Simulation summary

[rSCAN] NiMo (P4/mmm): theoretical bandgap energy = 0.00 eV
[r2SCAN] Na3LiNb4O12 (C2), -1.5% biaxial strain in the (001) plane: theoretical bandgap energy = 4.28 eV
[r2SCAN] Pb3Si5 (Pmm2), +1% uniaxial strain along [100], other dimensions held: theoretical bandgap energy = 0.00 eV
[PBE] TaWC (C2/m): theoretical bandgap energy = 0.00 eV